## (CH3)2NNH2* → N(CH3)2* + NH2* on Mo(110)
harmonic transition-state theory on r2SCAN+rVV10//rev-vdW-DF2 results
remark: the same calculation in rev-vdW-DF2 missed its lab check on barriers
log10 of the forward rate coefficient in s⁻¹ at 200 °C: 9.6
log10 of the forward rate coefficient in s⁻¹ at 300 °C: 10.3
log10 of the forward rate coefficient in s⁻¹ at 400 °C: 10.8
log10 of the reverse rate constant in s⁻¹ at 300 °C, per site at unit coverages: -12.4
log10 of the reactive uptake coefficient per gas-surface collision at T = 300 °C: 0.0

## the reaction RuCp2* → Ru(Cp)* + (Cp)* on Ru(0001) precovered with 7.5 NH per nm², 1.59 nm² cell
harmonic transition-state theory on r2SCAN+rVV10//rev-vdW-DF2 results
remark: the same calculation in rev-vdW-DF2 missed its lab check on clean surfaces' barriers; the barrier may be too high, as the path starts above the reactants' lowest state; DFT didn't follow the whole path; may be too fast, as any rise to the separated fragments isn't counted
log10 of the forward rate coefficient in s⁻¹ at 200 °C: -6.5
log10 of the forward rate coefficient in s⁻¹ at 300 °C: -3.2
log10 of the forward rate coefficient in s⁻¹ at 400 °C: -0.9
base-10 logarithm of the reaction probability per incident gas molecule at 300 °C, if not blocked by the layer: -11.0

## conversion of adsorbed CCHCHC and adsorbed oxygen into adsorbed CCHCC and adsorbed OH on Co(0001)
harmonic transition-state theory on rev-vdW-DF2 results
remark: this method missed its lab check on barriers
log10 of the forward rate coefficient in s⁻¹ per surface site at 200 °C, for unit coverages of the reactants: -4.7
log10 of the forward rate coefficient in s⁻¹ per surface site at 300 °C, for unit coverages of the reactants: -1.6
log10 of the forward rate coefficient in s⁻¹ per surface site at 400 °C, for unit coverages of the reactants: 0.7
log10 of the reverse rate constant in s⁻¹ at 300 °C, per site at unit coverages: 3.6

## CH3CH2CH2CH2* → CH3CH2CH2CH* + H* on Rh(111)
harmonic transition-state theory on RPBE//rev-vdW-DF2 results
log10 of the forward rate coefficient in s⁻¹ at 200 °C: 10.6
log10 of the forward rate coefficient in s⁻¹ at 300 °C: 11.1
log10 of the forward rate coefficient in s⁻¹ at 400 °C: 11.4
log10 of the reverse rate constant in s⁻¹ at 300 °C, per site at unit coverages: 7.5

## reaction Ni(Cp)* → Ni(cyclo[CCHCHCHCH])* + H* on Si-terminated NiSi2(111)
harmonic transition-state theory on optB88-vdW//rev-vdW-DF2 results
remark: the same calculation in rev-vdW-DF2 missed its lab check on barriers
log10 of the forward rate coefficient in s⁻¹ at 200 °C: -4.4
log10 of the forward rate coefficient in s⁻¹ at 300 °C: -1.3
log10 of the forward rate coefficient in s⁻¹ at 400 °C: 0.9
log10 of the reverse rate constant in s⁻¹ at 300 °C, per site at unit coverages: -1.0

## reaction Al(N(CH3)2)(Cp)* → Al(N(CH3)2)* + (Cp)* on Al-terminated Al3Ta(110)
harmonic transition-state theory on optB88-vdW//rev-vdW-DF2 results
remark: the same calculation in rev-vdW-DF2 missed its lab check on barriers
log10 of the forward rate coefficient in s⁻¹ at 200 °C: -0.5
log10 of the forward rate coefficient in s⁻¹ at 300 °C: 1.8
log10 of the forward rate coefficient in s⁻¹ at 400 °C: 3.4
log10 of the reverse rate constant in s⁻¹ at 300 °C, per site at unit coverages: 7.0

## the reaction CHCN* → CH* + CN* on Al-terminated RuAl(100)
harmonic transition-state theory on r2SCAN+rVV10//rev-vdW-DF2 results
remark: the same calculation in rev-vdW-DF2 missed its lab check on barriers
log10 of the forward rate coefficient in s⁻¹ at 200 °C: -6.9
log10 of the forward rate coefficient in s⁻¹ at 300 °C: -3.5
log10 of the forward rate coefficient in s⁻¹ at 400 °C: -1.1
log10 of the reverse rate constant in s⁻¹ at 300 °C, per site at unit coverages: 4.0

## dissociation step *Ir(CH2CHCH2)(CO)2 → *Ir(CH2CHCH2)(CO) + *CO on the (110) facet of IrAl terminated by both Al and Ir
harmonic transition-state theory on r2SCAN+rVV10//rev-vdW-DF2 results
remark: the same calculation in rev-vdW-DF2 missed its lab check on barriers
log10 of the forward rate coefficient in s⁻¹ at 200 °C: 10.0
log10 of the forward rate coefficient in s⁻¹ at 300 °C: 10.5
log10 of the forward rate coefficient in s⁻¹ at 400 °C: 10.8
log10 of the reverse rate constant in s⁻¹ at 300 °C, per site at unit coverages: 5.0

## reaction dmap* + CH3OH* → Hdmap* + CH3O* on Ni(111), Hdmap: 1-dimethylamino-2-propanol, dmap: 1-dimethylamino-2-propoxide
harmonic transition-state theory on r2SCAN+rVV10//rev-vdW-DF2 results
remark: the same calculation in rev-vdW-DF2 missed its lab check on barriers
log10 of the forward rate coefficient in s⁻¹ per surface site at 200 °C, for unit coverages of the reactants: 6.7
log10 of the forward rate coefficient in s⁻¹ per surface site at 300 °C, for unit coverages of the reactants: 7.5
log10 of the forward rate coefficient in s⁻¹ per surface site at 400 °C, for unit coverages of the reactants: 8.1
log10 of the reverse rate constant in s⁻¹ at 300 °C, per site at unit coverages: 10.8

## SiH3SiH2* ⟶ SiH3* + SiH2* dissociation on the mixed Ru/Si-terminated (110) facet of RuSi (CsCl type)
harmonic transition-state theory on RPBE//rev-vdW-DF2 results
remark: a bond is so stretched that an adsorbate may be little more than its pieces
log10 of the forward rate coefficient in s⁻¹ at 200 °C: 4.2
log10 of the forward rate coefficient in s⁻¹ at 300 °C: 5.9
log10 of the forward rate coefficient in s⁻¹ at 400 °C: 7.0

## surface decomposition of HCHO* to CH2* + O* on the Al termination of θ-CuAl2(001)
harmonic transition-state theory on RPBE//rev-vdW-DF2 results
log10 of the forward rate coefficient in s⁻¹ at 200 °C: 7.5
log10 of the forward rate coefficient in s⁻¹ at 300 °C: 8.6
log10 of the forward rate coefficient in s⁻¹ at 400 °C: 9.4
log10 of the reverse rate constant in s⁻¹ at 300 °C, per site at unit coverages: -6.7
log10 of the reactive uptake coefficient per gas-surface collision at T = 300 °C: 0.0

## the reaction SiCH3* + H* → CH4* + Si* on Si-terminated ZrSi2(021) (axes c < a < b)
harmonic transition-state theory on RPBE//rev-vdW-DF2 results
log10 of the forward rate coefficient in s⁻¹ per surface site at 200 °C, for unit coverages of the reactants: -11.6
log10 of the forward rate coefficient in s⁻¹ per surface site at 300 °C, for unit coverages of the reactants: -7.3
log10 of the forward rate coefficient in s⁻¹ per surface site at 400 °C, for unit coverages of the reactants: -4.2
log10 of the reverse rate constant in s⁻¹ at 300 °C, per site at unit coverages: -5.7